## decomposition of surface-bound CH3OH to surface-bound CH2OH and H on Mo(321) with 3.0 coadsorbed (CH3)3CN per nm², A = 1.67 nm²
RPBE//rev-vdW-DF2 results
remark: the layer has a lower arrangement that the search missed; the layer rearranges into a higher form than its reference, and a lower one may exist; the search may have missed a lower arrangement of the layer; any barrier to entering the layer is left out
ETS relative to the gas-phase reactant: 1.34 eV

## reaction RuCp2* → Ru(cyclo[CCHCHCHCH])(Cp)* + H* on Ru(10-15) precovered with 1.8 (Cp) per nm², A = 1.69 nm²
r2SCAN+rVV10//rev-vdW-DF2 results
remark: the same calculation in rev-vdW-DF2 missed its lab check on clean surfaces' barriers
ETS relative to the gas-phase reactant: -2.55 eV

## reaction Rh(CH2CHCHCH2)(Cp)* → Rh(CH2CHCHCH2)* + (Cp)* on Rh(100)
RPBE//rev-vdW-DF2 results
remark: it probably has a faster way to split
ETS relative to the gas-phase reactant: -0.79 eV

## reaction Ti(CH3CH(CH3)O)4* → Ti(CH3CH(CH3)O)3* + CH3CH(CH3)O* on Si-terminated C54-TiSi2(111) precovered with 7.7 CH3 per nm², A = 1.82 nm²
rev-vdW-DF2 results
remark: this method missed its lab check on clean surfaces' barriers; the surface itself rearranges; the layer rearranges into a higher form than its reference, and a lower one may exist; a lower path, on which other bonds change too, may exist
ETS relative to the gas-phase reactant: 1.99 eV

## the reaction HI* → H* + I* on Ir(111) precovered with 1.9 (MeCp) per nm², 1.61 nm² cell
rev-vdW-DF2 results
remark: this method missed its lab check on clean surfaces' barriers; any barrier to entering the layer is left out; the saddle is mainly another motion than the bond's breaking
ETS relative to the gas-phase reactant: -0.27 eV

## reaction AlCl3* → AlCl2* + Cl* on Al-terminated γ-TiAl(110) precovered with 6.6 I per nm², A = 1.37 nm²
r2SCAN+rVV10//rev-vdW-DF2 results
remark: the same calculation in rev-vdW-DF2 missed its lab check on clean surfaces' barriers; the barrier may be far too high, as the path may not begin at the reactant's lowest pose; the surface itself rearranges; may include a further rebuilding of the surface; any barrier to entering the layer is left out; the slab's lower magnetic state isn't used
ETS relative to the gas-phase reactant: 0.07 eV